Simulation summary

vacancy-ordered double perovskite cesium hafnium iodide by r²SCAN → computed minimum direct band gap 2.536 eV
aluminum nitride by GW (G0W0 from PBE) → computed minimum direct band gap 5.776 eV [measured: band gap 6.28 eV (wurtzite, 300 K)]
orthorhombic Ce2HfO6 (Immm), uniaxial strain ∥ [100]: +3%, transverse dimensions constant by PBEsol → computed minimum direct band gap 1.902 eV
monoclinic SnSSe (P2/m), under uniaxial strain of +1% in the [001] direction by B3PW91 → computed minimum direct band gap 2.081 eV
monoclinic ordered In0.25Ga0.25Al0.5P (Cm), under biaxial strain of -4.5% in the (001) plane by HSE06@PBE → computed minimum direct band gap 2.161 eV
cubic hafnium silicate (F-43m) by MS2 → computed minimum direct band gap 5.157 eV
CdHgS2 (P-4m2), -2.25% biaxial strain in the (001) plane by HSE06 → computed minimum direct band gap 0.895 eV
orthorhombic PbAl2HfO6 (Imm2) by SCAN → computed minimum direct band gap 3.765 eV
rhombohedral Cu3TaSe3S (R3m) by PW91 → computed minimum direct band gap 2.070 eV
ZrPtS2Se2, nanosheet, +3.2% in-plane biaxial strain by HSE06@PBE → computed minimum direct band gap 1.859 eV
In2SeS (P-3m1) by GW (G0W0 from PBE) → computed minimum direct band gap 1.164 eV
PbZnNCl (P3m1), -3% biaxial strain in the (0001) plane by HSE06@PBE → computed minimum direct band gap 2.709 eV